[r2SCAN+rVV10] two Sc atoms substituting for Al, paired, at the 180° domain wall on (21-30) in wurtzite AlN, kinked IDB*, kink spacing 2½ cells, migrating by kink motion, charge state 0, defect at fractional coordinates (0.333, 0.667, 0) and (-0.667, -0.333, 0) of the nonpolar parent cell, one defect per 82 Å² of wall (remark: not checked against measurements): binding energy of the defect to the domain wall, positive for attraction = 0.051 eV, absolute energy difference between the two domains = 0.000 eV
[r2SCAN+rVV10] Ba_Pb at the 180° (100) domain wall in tetragonal PbTiO3, biaxially clamped to SrTiO3 along a and b, defect charge state 0, located at (0, 0, 0) of the paraelectric parent cell, periodic wall area 65 Å² per defect (remark: not checked against measurements): binding energy of the defect to the domain wall, positive for attraction = 0.173 eV, absolute energy difference between the two domains = 0.001 eV
[LDA on r2SCAN+rVV10 geometries] F_O at the 180° (100) domain wall in tetragonal PbTiO3, biaxially clamped to SrTiO3 along a and b, defect charge state +1, located at (0, 0.5, 0.5) of the paraelectric parent cell, periodic wall area 65 Å² per defect (remark: not checked against measurements; uncorrected for its images' field, which can attract the wall): binding energy of the defect to the domain wall, positive for attraction = 0.082 eV, absolute energy difference between the two domains = 0.000 eV
[PBEsol on r2SCAN+rVV10 geometries] vacancy on the O sublattice at the 180° ferroelectric domain wall on (010) in polar orthorhombic (Pca2₁) Hf0.5Zr0.5O2, wall retaining the tetragonal pattern and polar-layer alignment, layer-by-layer cation order along [001], q = +1, defect at reduced coordinates (0.25, 0.75, 0.25) of the nonpolar parent structure, 3-fold oxygen site, 53 Å² of wall per defect (remark: not checked against measurements; the wall slides freely from some places; the wall is held partway through a step, so it depends on the defects' spacing; uncorrected for its images' field, which can attract the wall): binding energy of the defect to the domain wall, positive for attraction = 0.125 eV
[LDA on r2SCAN+rVV10 geometries] B_Ga at the 180° domain wall parallel to (21-30) in hexagonal wurtzite GaN, IDB* structure, kink-kink separation 2.5 cells, kink-mediated wall motion using the existing kinks, defect charge state q = 0, areal density 1/(87 Å²) on the wall (remark: not checked against measurements): binding energy of the defect to the domain wall, positive for attraction = 0.250 eV, absolute energy difference between the two domains = 0.000 eV
[r2SCAN+rVV10] Mg(Hf) substitutional point defect at the 180° domain wall with (010) wall plane in FE orthorhombic Pca2_1 Hf0.5Zr0.5O2, Pbca-like DW, reversed tetragonal mode, in-register polar layers, c-layered cations, q = -2, defect at nonpolar parent position (0, 0, 0), ADW = 53 Å² per defect (remark: not checked against measurements; uncorrected for its images' field, which can attract the wall): binding energy of the defect to the domain wall, positive for attraction = 0.038 eV, absolute energy difference between the two domains = 0.000 eV
[r2SCAN on r2SCAN+rVV10 geometries] tantalum on the lithium sublattice at the 180-degree (11-20) domain wall in R3c-phase LiTaO3, Y-type wall, q = +4, defect at (0.25, 0.25, 0.25) in the rhombohedral cell of the paraelectric parent, 81 Å² of wall per defect (remark: not checked against measurements; the periodic cell distorts the wall's potential step; uncorrected for its images' field, which can attract the wall): binding energy of the defect to the domain wall, positive for attraction = 0.041 eV, absolute energy difference between the two domains = 0.000 eV
[PBEsol on r2SCAN+rVV10 geometries] hydrogen ion (proton) bound to O at the 180° ferroelectric domain wall on (100) in polar orthorhombic (Pca2₁) HfO2, tetragonal mode preserved across the wall, polar layers in registry, charge state +1, defect at (0.25, 0.75, 0.25) in the nonpolar parent cell, 3-fold coordinated O site, one defect per 51 Å² of wall (remark: not checked against measurements; the fixed cell favours places midway through a step; uncorrected for its images' field, which can attract the wall): binding energy of the defect to the domain wall, positive for attraction = 0.010 eV
[LDA on r2SCAN+rVV10 geometries] Al in place of Hf paired with a vacancy of O at the 180° domain wall on (010) in polar orthorhombic (Pca21) Hf0.5Zr0.5O2, with the tetragonal pattern kept and the polar layers in register, cations ordered in planes that alternate along c, charge +1, defect at (0, 0, 0) and (0.25, -0.25, -0.25) of the non-polar parent's cell, 3-fold O site, one defect per 53 Å² of wall (remark: not checked against measurements; the wall slides freely from some places; the wall is held partway through a step, so it depends on the defects' spacing; uncorrected for its images' field, which can attract the wall): binding energy of the defect to the domain wall, positive for attraction = 0.265 eV
[LDA on r2SCAN+rVV10 geometries] vacancy of O at the 180° domain wall on (11-20) in R3c LiNbO3, Y-type wall, q = +2, defect at (0.25, 0.625, 0.875) in the rhombohedral cell of the paraelectric parent, 82 Å² of wall per defect (remark: not checked against measurements; uncorrected for its images' field, which can attract the wall): binding energy of the defect to the domain wall, positive for attraction = 0.064 eV, absolute energy difference between the two domains = 0.011 eV
[HSE06 on r2SCAN+rVV10 geometries] Sr(Hf) substitutional point defect at the 180° domain wall with (100) wall plane in FE orthorhombic Pca2_1 HfO2, with the tetragonal pattern reversed and the polar layers in register, charge -2, defect at (0, 0, 0) of the non-polar parent's cell, one defect per 51 Å² of wall (remark: not checked against measurements; uncorrected for its images' field, which can attract the wall): binding energy of the defect to the domain wall, positive for attraction = 0.341 eV, absolute energy difference between the two domains = 0.004 eV
[LDA on r2SCAN+rVV10 geometries] In_Ga at the 180° domain wall parallel to (10-10) in hexagonal wurtzite GaN, IDB* zigzag wall, q = 0, 99 Å² of wall per defect (remark: not checked against measurements): binding energy of the defect to the domain wall, positive for attraction = 0.007 eV, absolute energy difference between the two domains = 0.000 eV
[r2SCAN+rVV10] Hf_Al at the 180° domain wall parallel to (10-10) in hexagonal wurtzite AlN, IDB* zigzag wall, q = +1, 93 Å² of wall per defect (remark: not checked against measurements; uncorrected for its images' field, which can attract the wall): binding energy of the defect to the domain wall, positive for attraction = 0.022 eV, absolute energy difference between the two domains = 0.000 eV
[LDA on r2SCAN+rVV10 geometries] indium on the lithium sublattice at the 180-degree (11-20) domain wall in R3c-phase LiNbO3, Y-type wall, q = +2, defect at (0.25, 0.25, 0.25) in the rhombohedral cell of the paraelectric parent, 82 Å² of wall per defect (remark: not checked against measurements; uncorrected for its images' field, which can attract the wall): binding energy of the defect to the domain wall, positive for attraction = 0.008 eV, absolute energy difference between the two domains = 0.003 eV
[PBEsol on r2SCAN+rVV10 geometries] a proton bound to O at the head-to-tail 90° domain wall on (101) in tetragonal PbTiO3, charge +1, defect at (0.5, 0, 0.5) of the non-polar parent's cell, one defect per 89 Å² of wall (remark: not checked against measurements; the periodic cell distorts the wall's potential step; uncorrected for its images' field, which can attract the wall): binding energy of the defect to the domain wall, positive for attraction = 0.109 eV, absolute energy difference between the two domains = 0.000 eV
[PBEsol on r2SCAN+rVV10 geometries] Si(Hf) substitutional point defect at the 180° domain wall with (110) wall plane in FE orthorhombic Pca2_1 Hf0.5Zr0.5O2, with the tetragonal pattern reversed and the polar layers in register, cations ordered in planes that alternate along c, charge 0, defect at (0.5, 0.5, 0) of the non-polar parent's cell, one defect per 74 Å² of wall (remark: not checked against measurements): binding energy of the defect to the domain wall, positive for attraction = 0.280 eV, absolute energy difference between the two domains = 0.000 eV
[PBEsol on r2SCAN+rVV10 geometries] Yb_Al at the 180° domain wall parallel to (21-30) in hexagonal wurtzite AlN, IDB* structure, kink-kink separation 2.5 cells, kink-mediated wall motion using the existing kinks, defect charge state q = 0, areal density 1/(82 Å²) on the wall (remark: not checked against measurements): binding energy of the defect to the domain wall, positive for attraction = 0.059 eV, absolute energy difference between the two domains = 0.000 eV
[PBEsol on r2SCAN+rVV10 geometries] Zr(Hf) substitutional point defect at the 180° domain wall with (100) wall plane in FE orthorhombic Pca2_1 HfO2, with the tetragonal pattern reversed and the polar layers in register, charge 0, defect at (0, 0, 0) of the non-polar parent's cell, one defect per 51 Å² of wall (remark: not checked against measurements): binding energy of the defect to the domain wall, positive for attraction = 0.029 eV, absolute energy difference between the two domains = 0.000 eV
[HSE06 on r2SCAN+rVV10 geometries] a proton bound to O at the 180° domain wall on (11-20) in R3c LiNbO3, the Y wall, charge +1, defect at (0.25, 0.625, 0.875) of the non-polar parent's rhombohedral cell, one defect per 82 Å² of wall (remark: not checked against measurements; the defect changes its form as the wall passes; uncorrected for its images' field, which can attract the wall): binding energy of the defect to the domain wall, positive for attraction = 0.056 eV, absolute energy difference between the two domains = 0.014 eV
[r2SCAN on r2SCAN+rVV10 geometries] Nb substituting for Ti at the head-to-tail 90° (101) domain wall in tetragonal PbTiO3, net defect charge +1, site x = 0.5, y = 0.5, z = 0.5 in the nonpolar parent's cell, 89 Å² of domain boundary per defect (remark: not checked against measurements; the periodic cell distorts the wall's potential step; uncorrected for its images' field, which can attract the wall): binding energy of the defect to the domain wall, positive for attraction = 0.072 eV, absolute energy difference between the two domains = 0.003 eV
[r2SCAN+rVV10] Sc in place of Al paired with O in place of N at the 180° domain wall on (10-10) in wurtzite AlN, the zigzag inversion boundary IDB*, charge +1, defect at (0.333, 0.667, 0) and (-0.333, 0.333, 0) of the non-polar parent's cell, one defect per 185 Å² of wall (remark: not checked against measurements; uncorrected for its images' field, which can attract the wall): binding energy of the defect to the domain wall, positive for attraction = 0.228 eV, absolute energy difference between the two domains = 0.000 eV
[PBEsol on r2SCAN+rVV10 geometries] fluorine on the oxygen sublattice at the 180-degree (11-20) domain wall in R3c-phase LiNbO3, Y-type wall, q = +1, defect at (0.25, 0.625, 0.875) in the rhombohedral cell of the paraelectric parent, 82 Å² of wall per defect (remark: not checked against measurements; uncorrected for its images' field, which can attract the wall): binding energy of the defect to the domain wall, positive for attraction = -0.021 eV, absolute energy difference between the two domains = 0.016 eV
[r2SCAN+rVV10] Y in place of Hf at the 180° domain wall on (010) in polar orthorhombic (Pca21) Hf0.5Zr0.5O2, with the tetragonal pattern kept and the polar layers in register, cations ordered in planes that alternate along c, at -2% biaxial strain across the polar axis, charge -1, defect at (0, 0, 0) of the non-polar parent's cell, one defect per 53 Å² of wall (remark: not checked against measurements; the periodic cell distorts the wall's potential step; a lower state, in which the wall leaves or distant rows reverse, isn't counted; uncorrected for its images' field, which can attract the wall): binding energy of the defect to the domain wall, positive for attraction = 0.349 eV
[r2SCAN on r2SCAN+rVV10 geometries] Gd in place of Hf at the 180° domain wall on (110) in polar orthorhombic (Pca21) Hf0.5Zr0.5O2, with the tetragonal pattern reversed and the polar layers in register, cations ordered in planes that alternate along c, charge -1, defect at (0.5, 0.5, 0) of the non-polar parent's cell, one defect per 74 Å² of wall (remark: not checked against measurements; uncorrected for its images' field, which can attract the wall): binding energy of the defect to the domain wall, positive for attraction = 0.151 eV, absolute energy difference between the two domains = 0.000 eV
[PBEsol on r2SCAN+rVV10 geometries] Na_Pb at the 180° (100) domain wall in tetragonal PbTiO3, biaxially clamped to SrTiO3 along a and b, defect charge state -1, located at (0, 0, 0) of the paraelectric parent cell, periodic wall area 65 Å² per defect (remark: not checked against measurements; uncorrected for its images' field, which can attract the wall): binding energy of the defect to the domain wall, positive for attraction = 0.103 eV, absolute energy difference between the two domains = 0.000 eV
[PBEsol on r2SCAN+rVV10 geometries] Ti in place of Al at the 180° domain wall on (21-30) in wurtzite AlN, an IDB* with a kink every 2½ cells, whose step moves those kinks, charge +1, one defect per 82 Å² of wall (remark: not checked against measurements; uncorrected for its images' field, which can attract the wall): binding energy of the defect to the domain wall, positive for attraction = 0.095 eV, absolute energy difference between the two domains = 0.001 eV
[r2SCAN+rVV10] vacancy on the O sublattice at the 180° ferroelectric domain wall on (010) in polar orthorhombic (Pca2₁) HfO2, with the tetragonal pattern reversed and the polar layers in register, which is locally Pbca, at +1% biaxial strain across the polar axis, charge 0, defect at (0.25, 0.25, 0.25) of the non-polar parent's cell, 4-fold O site, one defect per 53 Å² of wall (remark: not checked against measurements): binding energy of the defect to the domain wall, positive for attraction = 0.006 eV, absolute energy difference between the two domains = 0.000 eV
[r2SCAN on r2SCAN+rVV10 geometries] Fe in place of Ti paired with a vacancy of O at the 180° domain wall on (100) in tetragonal PbTiO3, with a and b clamped to SrTiO3, charge +1, defect at (0.5, 0.5, 0.5) and (0, 0.5, 0.5) of the non-polar parent's cell, one defect per 65 Å² of wall (remark: not checked against measurements; uncorrected for its images' field, which can attract the wall): binding energy of the defect to the domain wall, positive for attraction = 0.345 eV, absolute energy difference between the two domains = 0.001 eV
[LDA on r2SCAN+rVV10 geometries] H⁺ bonded to N at the 180° (10-10) domain wall in wurtzite AlN, IDB* zigzag wall, q = +1, 93 Å² of wall per defect (remark: not checked against measurements; the defect partly reverses its neighbours; uncorrected for its images' field, which can attract the wall): binding energy of the defect to the domain wall, positive for attraction = 0.573 eV, absolute energy difference between the two domains = 0.000 eV
[HSE06 on r2SCAN+rVV10 geometries] erbium on the lithium sublattice at the 180-degree (11-20) domain wall in R3c-phase LiNbO3, Y-type wall, q = +2, defect at (0.25, 0.25, 0.25) in the rhombohedral cell of the paraelectric parent, 82 Å² of wall per defect (remark: not checked against measurements; uncorrected for its images' field, which can attract the wall): binding energy of the defect to the domain wall, positive for attraction = 0.031 eV, absolute energy difference between the two domains = 0.001 eV
[HSE06 on r2SCAN+rVV10 geometries] F(O) substitutional point defect at the 180° domain wall with (010) wall plane in FE orthorhombic Pca2_1 HfO2, tetragonal mode preserved across the wall, polar layers in registry, charge state +1, defect at (0.25, 0.25, 0.25) in the nonpolar parent cell, 4-fold coordinated O site, one defect per 53 Å² of wall (remark: not checked against measurements; uncorrected for its images' field, which can attract the wall): binding energy of the defect to the domain wall, positive for attraction = 0.534 eV, absolute energy difference between the two domains = 0.001 eV
[r2SCAN on r2SCAN+rVV10 geometries] ferroelectric Pca21 HfO2 with the La_Hf–V_O pair at a head-to-tail 90° (011) domain wall, a twin that exchanges b and c, by the operation (a,c,b), charge +1, defect at (0, 0, 0) and (0.25, -0.25, -0.25) of the non-polar parent's cell, 3-fold O site, one defect per 74 Å² of wall (remark: not checked against measurements; the periodic cell distorts the wall's potential step; the wall slides freely from some places; uncorrected for its images' field, which can attract the wall): binding energy of the defect to the domain wall, positive for attraction = 0.639 eV